Cu2CdZrS2Se2 (No. 42) by DFT-r2SCAN -> volume 22.8 Å³ per atom